Formula & Symmetry & System & Functional & Remark & Result & measured \\
\hline
CoNi$_2$Si$_6$(10$\bar{1}$0) surface & P$\bar{3}$m1, #164 & thickness t = 13.2 Å & PBE & - & surface energy 1.51 J/m² & - \\
AgCuF$_4$ & P2$_1$/c, #14 & - & LDA & doubtful: it includes the strain energy of another functional's geometry & formation energy -1.36 eV per atom & - \\
InSbTe$_3$ & R3m, #160 & sheet, 3-layer stack & LDA & - & cleavage energy 0.33 J/m² & - \\
cubic ZnSe & - & - & PBEsol & doubtful & static dielectric constant 10.3 & static permittivity 9.12 (sphalerite, single crystal, clamped (constant strain)) \\
WSeTe & P6$_3$mc, #186 & - & rev-vdW-DF2 & - & electron effective mass 0.46 electron masses & - \\
LaYTa2O8 & C2 & neutral H interstitial, 24-atom cell & LDA & - & largest shift of a host atom 0.261 Å & - \\
ordered In$_{0.5}$Ga$_{0.5}$Se & R3m, #160 & sheet, 3-layer stack & PET-MAD-S 1.6+D3(BJ) (machine-learned potential) & - & cleavage energy 0.32 J/m² & - \\
Al$_4$PAs$_2$Sb(11$\bar{2}$0) surface & R3m, #160 & thickness t = 4.1 Å & HSEsol & - & computed band gap 2.51 eV & - \\
SrZnPF(100) surface & P4/nmm, #129 & thickness t = 8.1 Å & vdW-DF2 & - & electron affinity 2.39 eV & - \\
TiNbCu$_2$(100) surface & P2/m, #10 & thickness t = 9.6 Å & PBE & - & work function 3.79 eV & - \\
TaNbCN(11$\bar{2}$0) surface & R3m, #160 & thickness t = 7.8 Å & PBEsol & - & mean distance to the nearest neighbour 2.093 Å; distance between the film's outermost nuclei 6.332 Å; shortest distance between two atoms 2.055 Å & - \\
NiCuSb$_2$ & P$\bar{3}$m1, #164 & Al substituting for Ni (Al$_\text{Ni}$), 25% Al doping & rSCAN & - & density of states within about 0.4 eV of the Fermi level 0.394 states/eV per atom & - \\